{"compound": "ScPt2Cu", "space_group": "I4/mmm", "method": "rev-vdW-DF2", "DOS within ~0.2 eV of EF [states/eV per atom]": 0.346, "Fermi-surface average of vF [10⁵ m/s]": 6.185}
{"compound": "CrTiAs2", "space_group": "P-3m1", "method": "GGA-PBEsol", "volume per atom [Å3/atom]": 16}
{"compound": "Sc6Cu4AlIn", "space_group": "I4/mmm", "method": "GGA-PBEsol", "Voigt–Reuss–Hill shear modulus [GPa]": 43.67, "Young's modulus (Voigt–Reuss–Hill average) [GPa]": 112.9, "ω_max(Γ) of the simulation cell [1/cm]": 273.4, "ΔE_mix vs. P4/mmm Sc3Cu2Al and P4/mmm Sc3Cu2In [meV/atom]": 5.690, "Hill-averaged Poisson ratio": 0.292, "polycrystalline longitudinal elastic wave velocity vl [km/s]": 5.363}
{"compound": "MgTiIrGa", "space_group": "F-43m", "method": "DFT-LDA", "lowest optical phonon frequency at Γ (imaginary shown as negative) [1/cm]": 160.5}
{"compound": "LiPdP", "space_group": "F-43m", "method": "vdW-DF-cx", "calculated band gap [eV]": 0.0}
{"compound": "SrPd2GeP", "space_group": "I4mm", "method": "HSE", "remark": "without LO-TO splitting", "highest optical phonon frequency at Γ [1/cm]": 272}
{"compound": "Ca2PdPtH8", "space_group": "C2/m", "method": "vdW-DF-cx", "calculated band gap [eV]": 0.9}
{"compound": "Co2GaGe", "space_group": "Fm-3m", "system": "biaxial ε∥ = +4.5%, (001) plane", "method": "GGA-PBEsol", "volume per atom [Å3/atom]": 12}
{"compound": "GaAl4BAs6", "space_group": "Cm", "method": "GGA-PBEsol", "lowest optical phonon frequency at Γ (imaginary shown as negative) [1/cm]": 57.99}
{"compound": "HfRhNiCu", "space_group": "Pmmm", "method": "HSEsol", "calculated band gap [eV]": 0.0}
{"compound": "Sc3Rb2CuO6", "space_group": "C2/m", "method": "HSE", "remark": "doubtful: two programs disagree under PBEsol", "mean Cu–neighbor distance (2 nearest neighbors) [Å]": 2.024}
{"compound": "NaLiMgTe2", "space_group": "P3m1", "method": "MS1", "me* [mₑ]": 0.21}
{"compound": "TiWCN", "space_group": "I4_1md", "method": "r²SCAN", "DOS within ~0.2 eV of EF [states/eV per atom]": 0.489}
{"compound": "VMo3N4", "space_group": "P-3m1", "method": "r²SCAN+SOC", "volume per atom [Å3/atom]": 10}
{"compound": "Ti2ZnN MAX phase", "system": "-2.4% uniaxial deformation along [1-100]", "method": "GGA-PBEsol", "DOS within ~0.2 eV of EF [states/eV per atom]": 0.581, "E_strain [meV/atom]": 6.613, "applied uniaxial stress (σ > 0 for tension) [GPa]": -6.556}
{"compound": "Hg2SnGeAs4", "space_group": "I-4", "system": "lattice fixed to that of Cd2SnGeAs4", "method": "TASK", "calculated band gap [eV]": 0.0}